Calculated properties

* Pca2_1 HfO2:(Y,Si) with 12.5% Y and 6.25% Si on the cation sublattice and 3.12% charge-compensating V_O on the O sublattice, no applied stress, random alloy modelled by one Hf26Y4Si2O62 SQS, single-domain, axis convention: 1 the longest axis, 3 parallel to P on the fluorite-referenced branch: HSE06 (remark: not checked against measurements; the polar phase is strongly distorted) stiffness matrix element C11 196 GPa, stiffness matrix element C22 341 GPa, stiffness matrix element C33 324 GPa, stiffness matrix element C23 99 GPa, stiffness matrix element C13 54 GPa, stiffness matrix element C12 76 GPa
* Co(0001) with one in four surface atoms substituted by Pt: r2SCAN+rVV10 (remark: the added element's arrangement is assumed) work function Φ 5.24 eV
* Si(110), with one H on each top Si atom, SiHCl3 adsorbed, 1.25 nm² cell: transition-state theory on optB88-vdW//r2SCAN+rVV10 (remark: not checked against measurements) log10 k_des (k_des in s⁻¹) for desorption of the intact molecule at 150 °C 12.2, log10 k_des (k_des in s⁻¹) for desorption of the intact molecule at 250 °C 12.9
* NiSi2, type A step (close-packed edge, {100}-type riser) between (111) terraces, cubic fluorite, unreconstructed, terrace termination: full Si-Ni-Si layer, step height: one layer, vicinal plane: (113), terrace width: 5.5 Å, edge: second lowest in PBEsol energy at midpoint μ, least coordinated edge atom: Si (CN 5), Si excess over bulk and terraces: 1 per period: r2SCAN+rVV10 on rescaled PBEsol geometries (remark: this method missed its lab check) ledge energy per edge period with μ at the mean of its pure-element bounds 1150 meV, ledge energy per unit length at the centre of the chemical potential window set by the pure elements 302.5 meV/Å, E_step per period (Ni-rich, μ_Ni = μ of pure Ni) 1421 meV, E_step per period (Si-rich, μ_Si = μ of pure Si) 878 meV
* Mo (Im-3m), substitutional Si on the Mo site at the 1/2⟨111⟩ edge dislocation, b = 1/2⟨111⟩, line direction ⟨112⟩, slip plane (110), defect spacing of 7.7 Å along the line: r2SCAN on PBEsol geometries (remark: this method missed its lab check in other metals) dislocation binding energy Eb (Eb > 0 means attraction) 1.14 eV
* the gas-phase dissociative electron attachment e⁻ + Ni(OH)(Me-amd) → Ni(OH)⁻ + Me-amd, Me-amd: N,N'-dimethylacetamidinato: ωB97M-V//ωB97X-D3(BJ) (remark: not checked against measurements; a ground state's spin is unsure) thermochemical threshold at 0 K 2.65 eV
* the reaction TiCl4(g) + 3 SiH2Cl2(g) → TiSi(s) + 2 SiCl2(g) + 6 HCl(g): ωB97M(2) with measured sublimation enthalpies and rev-vdW-DF2's formation energy of the solid (remark: the same calculation in ωB97M-V missed its lab check) reaction enthalpy at 298 K 6.99 eV
* rhombohedral InGaZnO4 (R3m) with Al substituting for 11.1% of the In (1.4×10²¹ dopants per cm³), crystalline, separate Ga and Zn layers, periodic dopants (q = 0), undoped r2SCAN cell, w/o SOC: r2SCAN (remark: not checked against measurements) doped-to-undoped conduction band velocity ratio at the filling level for one electron per dopant, corrected for supercell band folding 0.98, unfolded CB spectral weight at EF assuming 1 e⁻ per dopant 98 %, Al character of the conduction band at the Fermi level corresponding to one electron per dopant 0.6 %, projected weight of the undoped conduction band on the atom to be replaced, at the level one electron per dopant would reach 3.0 %